Computed values

crystal	symmetry	theory	calculated min. direct gap [eV]
MgZnSn2As4 (magnesium zinc tin arsenide)	I-4, #82	HSE06	0.98